| formula | space group | case | theory | remark | ΔE$_{sub}$ [eV] |
|---|---|---|---|---|---|
| SrHf$_3$N$_4$ | P6$_3$/mmc | O replacing N ($\mathrm{O_{N}}$) (6-fold site), site fraction 1/24 | r²SCAN+rVV10 | doubtful: it includes the strain energy of another functional's geometry | -1.31 |
| InGa$_5$P$_5$As | Cm | Sn replacing P ($\mathrm{Sn_{P}}$) (site 5 of 5), site fraction 1/15 | PBEsol | - | 1.49 |
| Y4SiAs2Se | I-4m2 | Sb substituting for As (site 2 of 2), 1 in 8 | PBEsol | - | 1.08 |
| MgLa2GeO6 | R-3 | Si substituting for Ge, 1 in 4 | PBEsol | - | -3.14 |
| two-layer pseudowollastonite (calcium metasilicate) | - | Nb replacing Si ($\mathrm{Nb_{Si}}$) (site 1 of 2), site fraction 1/6 | MACE-MPA-0 (machine-learned potential) | - | 2.55 |
| InGa$_5$S$_6$ | P3m1 | Zn replacing In ($\mathrm{Zn_{In}}$), site fraction 1/4 | LDA | doubtful: it includes the strain energy of another functional's geometry | 0.70 |
| Cu$_3$AsS$_4$ | P$\bar{4}$3m | Mo replacing Cu ($\mathrm{Mo_{Cu}}$), site fraction 1/12 | MS-PBEl | doubtful: it includes the strain energy of another functional's geometry | 0.08 |
| magnesium orthosilicate (Mg$_2$SiO$_4$) | Cmc2$_1$ | Sn replacing Si ($\mathrm{Sn_{Si}}$), site fraction 1/6 | PBEsol | - | 3.73 |
| CaCrNiAs$_2$ | I$\bar{4}$m2 | W replacing Cr ($\mathrm{W_{Cr}}$), site fraction 1/5 | r2SCAN | doubtful | 0.84 |
| Sr$_2$ZnTe$_2$F$_2$ | P$\bar{4}$m2 | Cl replacing F ($\mathrm{Cl_{F}}$) (site 2 of 2), site fraction 1/8 | SCAN+rVV10 | doubtful: it includes the strain energy of another functional's geometry | 2.95 |
| VPt$_8$ | I4/mmm | Ge replacing Pt ($\mathrm{Ge_{Pt}}$) (next to 10 Pt and 2 V), site fraction 1/24 | OFR2 | doubtful: it includes the strain energy of another functional's geometry | -0.24 |
| ZrNiAuAl | P$\bar{6}$m2 | Li replacing Ni ($\mathrm{Li_{Ni}}$), site fraction 1/8 | LDA | doubtful: it includes the strain energy of another functional's geometry | 0.91 |
| LaYMn$_4$Si$_4$ | P4/mmm | Zn replacing Mn ($\mathrm{Zn_{Mn}}$), site fraction 1/12 | HSE06 | - | 0.22 |
| BaSb$_3$ | C2/m | P replacing Sb ($\mathrm{P_{Sb}}$) (3-fold site), site fraction 1/24 | HSE06 | - | 0.29 |
| Sc$_2$Sb$_2$S$_3$Se$_3$ | R3m | N replacing S ($\mathrm{N_{S}}$) (site 1 of 3), site fraction 1/12 | HSE06+D3(BJ) | doubtful | 2.90 |
| In$_4$GaAl$_3$Sb$_8$ | R3m | Pb replacing In ($\mathrm{Pb_{In}}$) (site 1 of 2), site fraction 1/8 | PET-MAD-S 1.6 (machine-learned potential) | - | 0.82 |